Computed values

[r²SCAN] Ge(PO4)F (space group Pnma, No. 62), at 600 K: frequency below which heat is carried in 100 nm grains (50%) = 99 cm-1, frequency below which heat is carried in 100 nm grains (90%) = 368 cm-1
[r²SCAN] Ba2Cu(AsO4)2 (space group C2/m, No. 12), at 600 K: frequency below which heat is carried in 100 nm grains (50%) = 53 cm-1, frequency below which heat is carried in 100 nm grains (90%) = 394 cm-1
[r²SCAN] CuMn4AlSe8 (space group F-43m), at 300 K: frequency below which heat is carried in 100 nm grains (50%) = 51 cm-1, frequency below which heat is carried in 100 nm grains (90%) = 110 cm-1
[r²SCAN] AgInW2O8 (space group C2/c), at 300 K: frequency below which heat is carried in 100 nm grains (50%) = 61 cm-1, frequency below which heat is carried in 100 nm grains (90%) = 303 cm-1
[r2SCAN+rVV10] MgGeF4 (space group C2), at 300 K: frequency below which heat is carried in 100 nm grains (50%) = 45 cm-1, frequency below which heat is carried in 100 nm grains (90%) = 221 cm-1
[r2SCAN+U] Mg3MnO2(BO3)2 (space group C2/m, No. 12), at 300 K: frequency below which heat is carried in 100 nm grains (50%) = 166 cm-1, frequency below which heat is carried in 100 nm grains (90%) = 320 cm-1
[r2SCAN+rVV10] SeO2 (selenium(IV) oxide) (space group P212121, No. 19), at 300 K: frequency below which heat is carried in 100 nm grains (50%) = 54 cm-1, frequency below which heat is carried in 100 nm grains (90%) = 487 cm-1
[r²SCAN] ZnMnInS4 (space group Imma), at 300 K: frequency below which heat is carried in 100 nm grains (50%) = 54 cm-1, frequency below which heat is carried in 100 nm grains (90%) = 166 cm-1
[r²SCAN] Sc2P3N7 (space group P-421m, No. 113), at 300 K: frequency below which heat is carried in 100 nm grains (50%) = 123 cm-1, frequency below which heat is carried in 100 nm grains (90%) = 408 cm-1
[r²SCAN] CaNbSbO6 (space group P-31c), at 300 K: frequency below which heat is carried in 100 nm grains (50%) = 82 cm-1, frequency below which heat is carried in 100 nm grains (90%) = 227 cm-1
[r²SCAN] nalipoite (NaLi2PO4), at 600 K: frequency below which heat is carried in 100 nm grains (50%) = 88 cm-1, frequency below which heat is carried in 100 nm grains (90%) = 275 cm-1
[r2SCAN+rVV10] Ba2YInTe5 (space group Cmc21, No. 36), at 300 K: frequency below which heat is carried in 100 nm grains (50%) = 37 cm-1, frequency below which heat is carried in 100 nm grains (90%) = 87 cm-1
[r²SCAN] Ba3Rh2HfO9 (space group P-3m1), at 300 K: frequency below which heat is carried in 100 nm grains (50%) = 74 cm-1, frequency below which heat is carried in 100 nm grains (90%) = 284 cm-1
[r²SCAN] VFeRuAl (space group F-43m, No. 216), at 600 K: frequency below which heat is carried in 100 nm grains (50%) = 157 cm-1, frequency below which heat is carried in 100 nm grains (90%) = 286 cm-1
[r²SCAN] Ca3P4 (space group Fdd2, No. 43), at 300 K: frequency below which heat is carried in 100 nm grains (50%) = 76 cm-1, frequency below which heat is carried in 100 nm grains (90%) = 156 cm-1
[r2SCAN+rVV10] Ag3NbTe4 (space group P-43m, No. 215), at 600 K: frequency below which heat is carried in 100 nm grains (50%) = 23 cm-1, frequency below which heat is carried in 100 nm grains (90%) = 49 cm-1